Computed values

SrIn2O4 (Fd-3m) was studied in r2SCAN+rVV10, where its modulus of rigidity equals 29 GPa and its modulus of elasticity in tension equals 81 GPa. Within r2SCAN, TiFePd6 (P4/mmm) is found to have a modulus of rigidity of 82 GPa and a modulus of elasticity in tension of 214 GPa. BaMn2O4 (Pbcm) was studied in r2SCAN+U, where its modulus of rigidity equals 52 GPa and its modulus of elasticity in tension equals 130 GPa. ScAl2F9 (P-3m1) was studied in r2SCAN, where its modulus of rigidity equals 64 GPa and its modulus of elasticity in tension equals 163 GPa. Within r2SCAN, cubic pyrochlore Ca2Ta2O7 is found to have a modulus of rigidity of 108 GPa and a modulus of elasticity in tension of 266 GPa. TaFeSi2 (Immm) was studied in r2SCAN, where its modulus of rigidity equals 132 GPa and its modulus of elasticity in tension equals 327 GPa. TiB (Pnma) was studied in r2SCAN, where its modulus of rigidity equals 202 GPa and its modulus of elasticity in tension equals 462 GPa. In the lab, it shows a Young's modulus of 371 GPa. Within r2SCAN, scheelite-type AgTcO4 is found to have a modulus of rigidity of 14 GPa and a modulus of elasticity in tension of 37 GPa. Ti3ZnO (Cmcm) was studied in r2SCAN, where its modulus of rigidity equals 98 GPa and its modulus of elasticity in tension equals 243 GPa. Within r2SCAN, stannite-type CuZn2GaS4 is found to have a modulus of rigidity of 37 GPa and a modulus of elasticity in tension of 97 GPa. Within r2SCAN, wurtzite LiBr (P63mc) is found to have a modulus of rigidity of 7 GPa and a modulus of elasticity in tension of 19 GPa. As measured, LiBr (NaCl structure, Fm-3m) has a Young's modulus of 37.67 GPa (polycrystal, 298 K, Voigt-Reuss-Hill average of single-crystal constants, from single-crystal elastic constants). As measured, LiBr (rock salt, Fm-3m) has a shear modulus of 14.7 GPa (300 K, Hill average of single-crystal elastic constants, ultrasonic pulse). Within r2SCAN, layered perovskite NaLaTiO4 is found to have a modulus of rigidity of 55 GPa and a modulus of elasticity in tension of 144 GPa.